We ran r²SCAN on a (100)-oriented surface of PdAlF5 [C2/c] and found that its specific surface energy is 0.60 J/m^2.
When a (001)-oriented surface of BaTiN2 [P4/nmm] is calculated with r²SCAN, the specific surface energy is 0.41 J/m^2.
When the (110) surface of HfTi3O8 [P2/c] is calculated with r2SCAN+rVV10, the specific surface energy is 1.43 J/m^2.
When a (10-11)-oriented surface of Ir2CuB [P6_3/mmc] is calculated with r²SCAN, the specific surface energy is 2.14 J/m^2.
When a (102)-oriented surface of ScAsS3 [Pnma] is calculated with r²SCAN, the specific surface energy is 0.14 J/m^2.
When the (10-2) surface of Ir6BeGa4Al [P21] is calculated with r²SCAN, the specific surface energy is 1.97 J/m^2.
We ran r²SCAN on the (100) surface of Ti3Os5Ge2 [P4/mbm] and found that its specific surface energy is 1.52 J/m^2.
When the (100) surface of LiRh4In3Ga2 [Cmmm] is calculated with r²SCAN, the specific surface energy is 0.53 J/m^2.
When a (113)-oriented surface of Pt3Pb3Bi4 [P4/m] is calculated with r²SCAN, the specific surface energy is 0.47 J/m^2.
When the (001) surface of BaPb2S3 [Immm] is calculated with r2SCAN+rVV10, the specific surface energy is 0.41 J/m^2.
When the (2-1-13) surface of BiSc3(BO3)4 [R3] is calculated with r²SCAN, the specific surface energy is 1.08 J/m^2.
When a (101)-oriented surface of Li2Ba2AsP [Pmmn] is calculated with r²SCAN, the specific surface energy is 0.55 J/m^2.